Q: What does r²SCAN with HSE06 band edges give for Si(001) with a VPt3 overlayer (remark: this method failed its lab check)?
A: The Schottky barrier to the conduction band is 0.67 eV and the Schottky barrier to the valence band is 0.45 eV.

Q: What does r²SCAN+rVV10 with HSE06 band edges give for PdHg(111) on a Ga3PO7(11-20) substrate (remark: this method failed a lab check: a barrier's change between two metals on one substrate)?
A: The Schottky barrier to the conduction band is 2.62 eV and the Schottky barrier to the valence band is 2.85 eV.

Q: What does r²SCAN+rVV10 with HSE06 band edges give for monolayer WS2 contacted by Cr(100) (remark: the sheet didn't stay whole; this method failed a lab check: a barrier's change between two contacts, against spectra)?
A: The Schottky barrier to the conduction band is 0.922 eV and the Schottky barrier to the valence band is 1.144 eV.

Task: estimate the r²SCAN+rVV10 with HSE06 band edges result for Hf-terminated SrHfO3(101) (orthorhombic perovskite structure) covered by Pt(111).
Answer: Schottky barrier to the conduction band 3.47 eV

Q: What does r²SCAN+rVV10 with HSE06 band edges give for In(101) on Si3N4(10−10) (β-silicon nitride structure)?
A: The Schottky barrier to the conduction band is 2.76 eV.

Task: estimate the r²SCAN with hybrid band edges result for amorphous Zn0.8Si0.2O0.73N0.31 in contact with GaN (remark: a learned potential made the glass; this method failed a lab check: barrier for electrons).
Answer: electron tunneling barrier 0.16 eV

Task: estimate the r²SCAN+rVV10 with HSE06 band edges result for TiO(201) on a BaCu4S3(011) substrate (remark: this method failed a lab check: a barrier's change between two metals on one substrate).
Answer: Schottky barrier to the conduction band 0.13 eV and Schottky barrier to the valence band 0.74 eV

Task: estimate the r²SCAN+rVV10 with HSE06 band edges result for Zr5Ge3(0001) on a WS2(0001) substrate (remark: this method failed a lab check: a barrier's change between two metals on one substrate).
Answer: Schottky barrier to the conduction band 0.45 eV and Schottky barrier to the valence band 1.05 eV

Q: What does r²SCAN with HSE06 band edges give for 6H-SiC(0001) with a VZn3 overlayer (remark: this method failed its lab check)?
A: The Schottky barrier to the conduction band is 1.04 eV and the Schottky barrier to the valence band is 1.87 eV.

Task: estimate the r²SCAN+rVV10 with HSE06 band edges result for Pnma Nb2C(100) on I-42d AgAlTe2(101) (remark: this method failed a lab check: a barrier's change between two metals on one substrate).
Answer: Schottky barrier to the conduction band 1.11 eV and Schottky barrier to the valence band 0.85 eV

Q: What does r²SCAN+rVV10 with HSE06 band edges give for Nb3Sn(111) on an Ag3PS4(010) substrate (remark: this method failed a lab check: a barrier's change between two metals on one substrate)?
A: The Schottky barrier to the conduction band is 1.17 eV and the Schottky barrier to the valence band is 1.13 eV.

Q: What does r²SCAN with HSE06 band edges give for WSi2 on GaP(001) (remark: this method failed a lab check: a barrier's change between two contacts on one III–V crystal; this method failed a lab check: a barrier's change between two nitrides or other such compounds on Si or Ge)?
A: The Schottky barrier to the conduction band is 1.24 eV and the Schottky barrier to the valence band is 1.00 eV.

Q: What does r²SCAN+rVV10 with HSE06 band edges give for Sn(100) on TiO2(101) (anatase structure)?
A: The Schottky barrier to the conduction band is 0.19 eV.

Task: estimate the r²SCAN+rVV10 with HSE06 band edges result for monolayer α-In2Se3 (octahedral In down) contacted by MoSi2(110) (remark: this method failed a lab check: a barrier's change between two contacts, against spectra).
Answer: Schottky barrier to the conduction band -0.558 eV and Schottky barrier to the valence band 2.096 eV

Q: What does r²SCAN+rVV10 with HSE06 band edges give for P63/mmc AlTi4N3(0001) on F-43m SiGe(110) (remark: this method failed a lab check: a barrier's change between two metals on one substrate)?
A: The Schottky barrier to the conduction band is 0.64 eV and the Schottky barrier to the valence band is 0.37 eV.

Q: What does r²SCAN with HSE06 band edges give for AlSb(001) with a WIr3 overlayer (remark: this method failed its lab check)?
A: The Schottky barrier to the conduction band is 0.97 eV and the Schottky barrier to the valence band is 0.60 eV.

Task: estimate the r²SCAN+rVV10 with HSE06 band edges result for monolayer GaS contacted by NbN(100) (remark: this method failed a lab check: a barrier's change between two contacts, against spectra).
Answer: Schottky barrier to the conduction band 0.328 eV and Schottky barrier to the valence band 2.946 eV

Task: estimate the r²SCAN with HSE06 band edges result for AlN(000-1) with a Pd2As overlayer (remark: this method failed its lab check).
Answer: Schottky barrier to the conduction band 3.45 eV and Schottky barrier to the valence band 2.16 eV

Task: estimate the r²SCAN+rVV10 with HSE06 band edges result for ZrMo2(110) on a Cs2SnCl6(110) substrate (remark: this method failed a lab check: a barrier's change between two metals on one substrate).
Answer: Schottky barrier to the conduction band 0.28 eV and Schottky barrier to the valence band 3.64 eV

Task: estimate the r²SCAN with HSE06 band edges result for Si(110) with a RhGa overlayer (remark: this method failed its lab check).
Answer: Schottky barrier to the conduction band 0.66 eV and Schottky barrier to the valence band 0.46 eV

Task: estimate the r²SCAN+rVV10 with HSE06 band edges result for Sc2O3(110) (bixbyite structure) covered by CuPd(110).
Answer: Schottky barrier to the conduction band 2.59 eV

Task: estimate the r²SCAN with HSE06 band edges result for Si(110) with an IrSi overlayer, with Pt segregation (remark: this method failed its lab check).
Answer: Schottky barrier to the conduction band 0.69 eV and Schottky barrier to the valence band 0.43 eV

Q: What does r²SCAN+rVV10 with HSE06 band edges give for monolayer SnSe contacted by Ti3C2Cl2 (remark: this method failed a lab check: a barrier's change between two contacts, against spectra)?
A: The Schottky barrier to the conduction band is 1.27 eV and the Schottky barrier to the valence band is 0.275 eV.

Q: What does r²SCAN with HSE06 band edges give for Zr5Ge3 on 6H-SiC(000-1) (remark: this method failed its lab check)?
A: The Schottky barrier to the conduction band is 0.93 eV and the Schottky barrier to the valence band is 1.98 eV.